crystal	symmetry	system	method	remark	result
m-HfO<sub>2</sub> (space group P21/c) with substitutional La at 6.25% and Ce at 3.12% of cation sites plus charge-compensating vacancies at 1.56% of O sites	-	stress-free, one quasi-random Hf29La2CeO63 cell	r2SCAN+rVV10	-	mean static permittivity (at fixed strain) 18.8; lowest principal static permittivity (at fixed strain) 15.9; middle principal static permittivity (at fixed strain) 19.7; highest principal static permittivity (at fixed strain) 20.8
pristine W(110)	-	reaction Mo(CO)6 → Mo(CO)5* + CO* at a full inhibitor layer of 3-hexyne (bound by hexyne → C6H9* + ½ H2; 3.4 per nm²), 1.48 nm² cell, gas at 10 Pa	transition-state theory on rev-vdW-DF2//r2SCAN+rVV10	not checked against measurements; a structure isn't fully relaxed; from a constrained structure, not a true saddle; other bonds change too; the product can fall back, so it assumes a further step that takes 1 s; with estimated vibrations	log10 of the net rate per site in s⁻¹, ignoring competing reactions (150 °C) -27.1; log10 of the net rate per site in s⁻¹, ignoring competing reactions (250 °C) -22.8; log10 of the net rate per site in s⁻¹, ignoring competing reactions (350 °C) -21.5
Ti on W's site beside O on Se's site in free-standing monolayer 2H-WSe2	-	-	r2SCAN+rVV10	a lower bound, as the guest's own compounds aren't counted; not checked against measurements	formation energy when neutral (W-rich, with Ti from hcp Ti and O from O2 gas) -3.80 eV; formation energy when neutral (Se-rich, with Ti from hcp Ti and O from O2 gas) -4.61 eV
ordered Sc<sub>0.125</sub>Al<sub>0.875</sub>N	Cm	antimony-on-scandium substitution (SbSc), an ordered alloy	r2SCAN with HSE06 band edges	-	highest stable charge 2 e
aqueous conversion of [VOCl2(H2O)3]⁺ (distorted octahedral, singlet) to [VOCl2(H2O)2]⁺ (square pyramidal, singlet)	-	balanced by liquid water	LC-ωPBE-D3(BJ)/SMD//B3LYP-D4 with no outer waters	not checked against measurements	standard Gibbs energy change at 25 °C 13.7 kJ/mol
ZrBe5	P6/mmm	r2SCAN structure	HSE06 + Boltzmann transport with a constant mean free path	the same calculation in r2SCAN missed its lab check	ordinary weak-field Hall coefficient at 295 K (negative if electron-like) (field along a) 6.07 ×10⁻¹⁰ m³/C; ordinary weak-field Hall coefficient at 295 K (negative if electron-like) (field along c) 8.40 ×10⁻¹⁰ m³/C; ordinary weak-field Hall coefficient at 295 K (negative if electron-like) (averaged over directions) 6.85 ×10⁻¹⁰ m³/C
a-GaZnO (Ga:Zn = 1:1)	-	O atom (bonded to 2 Ga and 1 Zn at 1.82 to 1.93 Å), defect-free, quenched sample 1	LAK on r2SCAN geometries	such values missed their lab check; a learned potential made the glass	quadrupole coupling C_Q of ¹⁷O 5.08 MHz
amorphous Al2O3 with 7.2 F per nm²	-	C atom (bonded to 2 H, C and Al; one of 2 alike) of intact adsorbed AlEt3, coverage 0.90 per nm²	r2SCAN+rVV10	one small patch, and a learned potential made the glass; the surface is metastable, as it has a lower form; partly dissociated, with a bond stretched by over 18%; a bond of the surface opens	bond length C-H 1.10 Å; bond length C-C 1.54 Å; bond length C-Al 1.95 Å; height above the adsorbate-free surface's top heavy atom 1.2 Å
gas-phase reaction AlMe2(NHiPr) → AlMe2(NH2) + propene	-	-	ωB97M-V//PBE0-D3(BJ)	not checked against measurements	activation enthalpy at 298 K (one step) 300.2 kJ/mol; Gibbs energy of activation at 298 K and 1 bar (one step) 302 kJ/mol; Gibbs energy of activation at 500 K and 1 bar (one step) 302 kJ/mol; Gibbs energy of activation at 700 K and 1 bar (one step) 302 kJ/mol
pristine Ru(0001)	-	reaction HfI4 → HfI3* + I* at a full inhibitor layer of trimethoxy(propyl)silane (bound by Si(nPr)(OMe)3 → SiC6H15O3* + ½ H2; 1.9 per nm²), less one molecule per cell,, 1.57 nm² cell, gas at 10 Pa	transition-state theory on r2SCAN+rVV10	not checked against measurements; an unconfirmed saddle; with estimated vibrations	Arrhenius activation energy of the reaction from the adsorbed state (250 °C) 0.16 eV; log10 of the prefactor of the reaction from the adsorbed state in s⁻¹ (250 °C) 13.1; log10 of the rate constant of the reaction from the adsorbed state in s⁻¹ (250 °C) 11.6; log10 of the reverse rate constant in s⁻¹ (250 °C) 12.3; log10 of the forward rate per site in s⁻¹, ignoring the reverse reaction (250 °C) 3.9
decomposition of surface-bound SiH<sub>3</sub>OC(CH<sub>3</sub>)(CHC(CH<sub>3</sub>)(O)) to adsorbed acetylacetonate and adsorbed SiH<sub>3</sub> on molybdenum (111)	-	acac: acetylacetonate	harmonic transition-state theory on r2SCAN+rVV10//rev-vdW-DF2	the same calculation in rev-vdW-DF2 missed its lab check on barriers; it probably has a faster way to split; only an estimate, as no saddle converged	log10 of the backward rate constant in s⁻¹ (300 °C, per site at unit coverages) -5.1; log10 of the reaction probability per collision from the gas (300 °C) 0.0
Si in place of one Ti atom 0.2 Å below the Si/Ti-terminated Ti5Si3(0001) surface	-	-	RPBE on rescaled rev-vdW-DF2 geometries	the same calculation in rev-vdW-DF2 missed its lab check on pure metals; a whole plane shifted sideways, so it may depend on the slab's size	substitution energy (Si taken from solid Si, Ti returned to solid Ti) 0.50 eV; segregation energy (from the like site 5.1 Å deep, negative if this site is favored) -1.77 eV